Computed values

We ran transition-state theory on optB88-vdW//r2SCAN+rVV10 on the reaction Mo(C6H6)(C6H6·H)* + H2 → MoH(C6H6)* + C6H6·H2 on amorphous SiO2 with 4.1 OH per nm², carrying the product of O-H* + Mo(C6H6)2 → O-Mo(C6H6)(C6H6·H)* (at a gas pressure of 10 Pa, in a 1.45 nm² simulation cell) (remark: not checked against measurements; a lower path may exist; one patch of a glass that a learned potential made; the precursor's own reaction is doubtful; the saddle covers only part of the step; the slab has a lower form) and found that its log10 of the rate constant from the adsorbed state in s⁻¹ at 250 °C is 1.5.
We ran transition-state theory on optB88-vdW//r2SCAN+rVV10 on the reaction Mo(MeCp)(CO)2(NO) → Mo(MeCp)(CO)(NO)* + CO* (Mo(MeCp)(CO)2(NO) = dicarbonyl(methylcyclopentadienyl)(nitrosyl)molybdenum) at a full inhibitor layer of butanethiol (bound by BuSH → C4H9* + S* + ½ H2; 2.7 per nm²) on bare (110) face of tungsten (at a gas pressure of 10 Pa, in a 1.48 nm² simulation cell) (remark: not checked against measurements; from a constrained structure, not a true saddle; the inhibitors move aside, over an unknown barrier; the top may be a constrained point on the way into the layer; with estimated vibrations) and found that its log10 of the rate constant from the adsorbed state in s⁻¹ at 250 °C is -0.7.
When the reaction MoO2Cl2 → MoOCl2* + O* on bare (101̄0) face of ruthenium (at a gas pressure of 10 Pa, in a 0.92 nm² simulation cell) is calculated with transition-state theory on rev-vdW-DF2//r2SCAN+rVV10 (remark: this method missed its lab check on sticking probabilities; a higher saddle may lie on the way; its electronic state is in doubt; r2SCAN+rVV10's magnetism here may be an artefact; with estimated vibrations), the log10 of the rate constant from the adsorbed state in s⁻¹ at 250 °C is 6.4.
When the reaction O-[C4H12NSi]* + HfCp(NMe2)3 → O-Hf(C5H5)(NMe2)2* + [C4H12NSi]NMe2 (HfCp(NMe2)3 = (cyclopentadienyl)tris(dimethylamido)hafnium) at a full inhibitor layer of bis(dimethylamino)dimethylsilane (bound by SiMe2(NMe2)2 + H* → SiC4H12N* + C2H7N; 1.7 per nm²) on amorphous HfO₂ with 6.7 OH/nm² (at a gas pressure of 10 Pa, in a 1.19 nm² simulation cell) is calculated with transition-state theory on rev-vdW-DF2//r2SCAN+rVV10 (remark: not checked against measurements; a higher saddle may lie on the way; an unconfirmed saddle; one patch of a glass that a learned potential made; other bonds change too; with estimated vibrations), the log10 of the rate constant from the adsorbed state in s⁻¹ at 250 °C is -11.7.
We ran transition-state theory on rev-vdW-DF2//r2SCAN+rVV10 on the reaction SiMe3(NMe2) → SiMe3* + NMe2* (SiMe3(NMe2) = (dimethylamino)trimethylsilane) on bare tetragonal W2N(001), of the β-Mo2N type (1.46 nm² cell, gas at 10 Pa) (remark: this method missed its lab check on sticking probabilities; a lower path may exist; a structure isn't fully relaxed; its electronic state is in doubt; the slab has a lower form; with estimated vibrations) and found that its log10 of the rate constant from the adsorbed state in s⁻¹ at 250 °C is 4.6.
When the reaction SiMe2(NMe2)2 → SiMe2(NMe2)* + NMe2* (SiMe2(NMe2)2 = bis(dimethylamino)dimethylsilane) on bare (110) face of molybdenum (at a gas pressure of 10 Pa, in a 1.12 nm² simulation cell) is calculated with transition-state theory on optB88-vdW//r2SCAN+rVV10 (remark: r2SCAN+rVV10 missed its lab check on sticking probabilities; crowded by its periodic images), the log10 of the rate constant from the adsorbed state in s⁻¹ at 250 °C is 12.7.
We ran transition-state theory on optB88-vdW//r2SCAN+rVV10 on the reaction Hf(OiPr)4 → Hf(OiPr)3* + OiPr* (Hf(OiPr)4 = tetraisopropoxohafnium) on a-WO₃ surface (4.1 OH nm⁻²) representing the native oxide of tungsten (at a gas pressure of 10 Pa, in a 1.46 nm² simulation cell) (remark: r2SCAN+rVV10 missed its lab check on sticking probabilities; one patch of a glass that a learned potential made; with estimated vibrations) and found that its log10 of the rate constant from the adsorbed state in s⁻¹ at 250 °C is 5.0.
We ran transition-state theory on rev-vdW-DF2//r2SCAN+rVV10 on the reaction RuCpEt(CO)2 → Ru(C5H5)Et(CO)* + CO (RuCpEt(CO)2 = dicarbonyl(cyclopentadienyl)(ethyl)ruthenium) on a-Si₃N₄ slab terminated by NH₂ (4.3 nm⁻²) and NH (4.3 nm⁻²) (at a gas pressure of 10 Pa, in a 1.16 nm² simulation cell) (remark: this method missed its lab check on sticking probabilities; an approximate top, which may be no true saddle; its edge-sharing tetrahedra may be unusually reactive; one patch of a glass that a learned potential made; the slab has a lower form; with estimated vibrations) and found that its log10 of the rate constant from the adsorbed state in s⁻¹ at 250 °C is -7.1.